First-principles data

1. ZnZrTa2O8 (P2): r²SCAN ΔE_f -3.0 eV per atom